Ga₃Ag₃Ca in P2₁/m by DFT (PBEsol) → ΘD (elastic) 232.1 K
InCu₃O₆ in C2/m, Au_{Cu} center (4-fold site), on 1 of 9 sublattice sites by DFT (PBEsol) (remark: doubtful: the cells may be in different spin or electronic states, so their differences needn't come from the stated change) → density of states N(E) averaged over approximately EF ± 0.4 eV 0.570 states/eV per atom, spin polarisation near the Fermi level -0.33 %, maximum local spin moment 0.398 μB